Simulation summary

Ba2SeF2 (space group I4/mmm, tetragonal), at a temperature of 300 K by r2SCAN+rVV10 => lattice thermal conductivity along the a axis within a single 100 nm grain 3.7 W m-1 K-1, phonon thermal conductivity in the b direction inside one 100 nm grain 3.7 W m-1 K-1, grain-interior phonon thermal conductivity parallel to c at 100 nm grain size 1.6 W m-1 K-1